DFT results

With r2SCAN, we obtain for a regular O atom near the interface of amorphous HfO2 on amorphous InGa3Zn2O8 (5.8 Å into the amorphous HfO2 from interface 1, total charge +1, reaction: O-H → H on another O, sought towards the channel's middle) (remark: one path at one site in one model; the reactants have a lower arrangement; not checked against measurements) an activation energy of the forward reaction of 0.44 eV and a reaction energy of 0.08 eV. Calculations on missing O atom near the interface of amorphous Al2O3 with amorphous In3GaZn2O8 (6.7 Å into the amorphous In3GaZn2O8 from interface 2, total charge +1, reaction: H in the O vacancy → the vacancy + H on a nearby anion) with HISS (remark: one path at one site in one model; not checked against measurements) yield an activation energy of the forward reaction of 0.56 eV. Calculations on regular O site near the interface between amorphous InGaZnO4 and amorphous SiO2 on top of it, model 2 (3.4 Å into the amorphous InGaZnO4 from interface 2, total charge +1, reaction: O-H → H on another O, sought towards the channel's middle) with HISS (remark: one path at one site in one model; an end point may not be fully relaxed; not checked against measurements) yield an activation energy of the forward reaction of 0.55 eV. With RPBE, we obtain for a Si dangling bond (backed by three Si, a model of the Pb1 centre) near the interface of Si4O5N2 layer on Si(001) (1.0 Å into the Si from interface 2, total charge 0, reaction: among the atoms of Si-F + H2O, a step that breaks Si-F and Si-O and forms Si-O and Si-F) (remark: one path at one site in one model; a more direct path may be much lower; not checked against measurements) an activation energy of the forward reaction of 2.35 eV and a reverse barrier of 1.52 eV. With r2SCAN+rVV10, we obtain for a Si DB with three Si nearest neighbours near the interface of Si(001)/SiO2/HfO2 (0.6 Å into the Si from interface 4, the lower (001) face of Si against SiO2, total charge 0, reaction: Si• + H2 → Si-H + H) (remark: one path at one site in one model; the released atom ends up bonded, not free; an end point may not be fully relaxed; more than one step, with one saddle converged; the same calculation in HSE06 missed its lab check) an activation energy of the forward reaction of 0.99 eV. Calculations on a vacant N site near the interface of Si3N4 on both polar faces of GaN (3.9 Å into the GaN from interface 1, the Ga face, (0001), of GaN against Si3N4, total charge +2, reaction: H in the N vacancy → the vacancy + H on a nearby anion) with r2SCAN (remark: one path at one site in one model; a higher saddle may be missing; not checked against measurements) yield an activation energy of the forward reaction of 2.21 eV. With HISS, we obtain for a regular O atom near the interface of amorphous SiO2 on β-Ga2O3(-201) (5.8 Å into the amorphous SiO2 from interface 2, total charge +1, reaction: among the atoms of O-H, a step that breaks O-H and forms O-H) (remark: one path at one site in one model; a more direct path may be much lower; not checked against measurements) an activation energy of the forward reaction of 1.71 eV and a reverse barrier of 1.41 eV. With HISS, we obtain for a regular O atom near the interface of amorphous Al2O3 on bixbyite In2O3(001) (1.9 Å into the amorphous Al2O3 from interface 2, total charge +1, reaction: O-H → H on another O, sought towards the channel's middle) (remark: one path at one site in one model; not checked against measurements) an activation energy of the forward reaction of 0.43 eV, a reverse barrier of 0.89 eV and a reaction energy of -0.46 eV. Calculations on a C dangling bond on a top-layer C_Si antisite back-bonded to three C atoms near the polar-face SiO2/4H-SiC interface (model 4) (0.9 Å into the 4H-SiC from interface 1, the Si face, (0001), of 4H-SiC against SiO2, total charge 0, reaction: C-H + HF → C-F + H2) with r2SCAN (remark: one path at one site in one model; an end point may not be fully relaxed; more than one step, with one saddle converged; a lower spin state wasn't relaxed; not checked against measurements) yield an activation energy of the forward reaction of 3.98 eV and a reverse barrier of 3.00 eV. With HISS, we obtain for silicon dangling bond backed by one germanium, one oxygen and one silicon atom near the interface of HfO2/SiO2 on Si0.75Ge0.25(001) strained to the silicon lattice (0.6 Å into the Si0.75Ge0.25 from interface 1, the upper (001) face of Si0.75Ge0.25 against SiO2, total charge 0, reaction: Si-H + HF → Si-F + H2) (remark: one path at one site in one model; more than one step, with one saddle converged; not checked against measurements) an activation energy of the forward reaction of 0.85 eV and a reverse barrier of 2.44 eV. Calculations on missing O atom near the interface of amorphous HfO2 with amorphous In2O3 (2.0 Å into the amorphous HfO2 from interface 1, total charge +2, reaction: H in the O vacancy + H on a nearby anion → the vacancy + H2) with HSE06 (remark: one path at one site in one model; the H2 is bound to the site; not checked against measurements) yield an activation energy of the forward reaction of 1.03 eV. Calculations on dangling bond on a silicon atom with two Si and one O nearest neighbors, in the vicinity of the Al2O3/Si(001) interface (0.6 Å into the Si from interface 1, the upper (001) face of Si against Al2O3, total charge +1, reaction: Si-H + H on an anion → bare Si + H2) with HISS (remark: one path at one site in one model; the same calculation in HSE06 missed its lab check) yield an activation energy of the forward reaction of 1.37 eV. Calculations on a Si dangling bond (backed by three Si, a model of the Pb1 centre) near the interface of SiO2 on Si(001) (0.6 Å into the Si from interface 2, total charge 0, reaction: Si-H + H′2 → Si-H′ + HH′) with HSE06 (remark: one path at one site in one model; this method missed its lab check) yield an activation energy of the forward reaction of 2.53 eV, a reverse barrier of 2.72 eV and a reaction energy of -0.18 eV. With r2SCAN+rVV10, we obtain for near-interface regular Ga–O bond, a-Al2O3 on a-InGa3Zn2O8 (0.9 Å into the amorphous InGa3Zn2O8 from interface 2, total charge 0, reaction: Ga-O + H2 → Ga-H + H-O) (remark: one path at one site in one model; not checked against measurements) an activation energy of the forward reaction of 0.98 eV, a reverse barrier of 0.29 eV and a reaction energy of 0.69 eV. With HSE06, we obtain for silicon dangling bond backed by one germanium, one oxygen and one silicon atom near the interface of HfO2/SiO2 on Si0.5Ge0.5(001) strained to the silicon lattice (0.4 Å into the Si0.5Ge0.5 from interface 4, the lower (001) face of Si0.5Ge0.5 against SiO2, total charge 0, reaction: Si• + H2 → Si-H + H) (remark: one path at one site in one model; the released atom ends up bonded, not free; this method missed its lab check) an activation energy of the forward reaction of 1.00 eV. Calculations on an O dangling bond (backed by three Hf) near the interface of amorphous HfO2 on monolayer MoS2 (1.8 Å into the amorphous HfO2 from interface 1, total charge 0, reaction: O-H + H′2 → O-H′ + HH′) with HSE06+D3(BJ) (remark: one path at one site in one model; not checked against measurements) yield an activation energy of the forward reaction of 0.89 eV, a reverse barrier of 0.79 eV and a reaction energy of 0.09 eV.